Calculations on Zn2GaMg (space group Pmma) (+2% uniaxial strain along [001], other dimensions held) with MS-PBEl yield a density of states within about 0.2 eV of the Fermi level of 0.313 states/eV per atom.
With OFR2, we obtain for PdMn2Ta3 (space group P4/mmm) a density of states within about 0.2 eV of the Fermi level of 0.476 states/eV per atom.
With r2SCAN+rVV10, we obtain for Ti2Co7 (space group Fmmm) (remark: doubtful) a density of states within about 0.2 eV of the Fermi level of 0.878 states/eV per atom, a spin polarisation near the Fermi level of -46.66 % and a largest spin moment on one atom of 1.819 μB.
Calculations on AlRuZr4C2 (space group P-6m2) (at 4 gigapascals) with DFT-LDA yield a density of states within about 0.2 eV of the Fermi level of 0.613 states/eV per atom.
Calculations on SnHgPb2TeSe3 (space group Pm) (at 3 gigapascals) with HSE yield a density of states within about 0.2 eV of the Fermi level of 0.068 states/eV per atom.
Calculations on HgAsN (space group P3m1) with GGA-PBEsol yield a density of states within about 0.2 eV of the Fermi level of 0.212 states/eV per atom and a mean Fermi velocity of 3.875 10⁵ m/s.
With GGA-PBEsol, we obtain for SnNiFe2 (space group P4/mmm) a density of states within about 0.2 eV of the Fermi level of 0.721 states/eV per atom, a mean Fermi velocity of 2.712 10⁵ m/s, a spin polarisation near the Fermi level of -29.88 %, a shear modulus (Hill average) of 49.96 GPa, a Young's modulus (Hill average) of 136.3 GPa and an elastic constant C11 of 213.8 GPa.
With PBEsol+D3(BJ)-ATM, we obtain for GaAl3Pd2Sc3 (space group P-6) a density of states within about 0.2 eV of the Fermi level of 0.570 states/eV per atom.